First-principles data

At the r2SCAN (VASP, relaxed, arrangements: 3, spin orbit: False, test path: True) level, the Se atom moving along O-Si⁴⁺-O around site no. 21 (Si-O-Si bridges of 144° and 139°) at the interface between Si(001) and SiO2 in structural model A under a strain of +0.2% shows a diffusion barrier of 0.29 eV. At the r2SCAN (VASP, relaxed, force limit: 0.015, spin orbit: False) level, interfacial antimony migration via the Si⁰-Si²⁺-O route in Si(110)/SiO2 (structural model A, entry 66, d_Si-Si = 2.34 Å, θ_Si-O-Si = 151°) shows a diffusion barrier of 1.02 eV. According to HSE06 (VASP, on a learned potential's structure, spin orbit: False), the As jump along Si⁺–Si²⁺–O at a thick SiO2/Si(001) interface with roughness (model A, entry no. 16, r(Si–Si) = 2.37 Å, θ(Si–O–Si) = 136°) has a diffusion barrier of 1.58 eV. According to r2SCAN (VASP, on a learned potential's structure, mesh: 2), Si hopping along Al(for Si⁰)-Si³⁺-O at a Si(110)/SiO2 interface, model E (entry 3: Si-Si 2.30 Å, Si-O-Si 122°) has a diffusion barrier of 2.14 eV.